Simulation summary

According to LAK, Cr3V (Fm-3m) has a volume of 12.2 Å³/atom.

At the r2SCAN meta-GGA level, PbRb2BrI3 (Immm) shows a volume of 49.3 Å³/atom.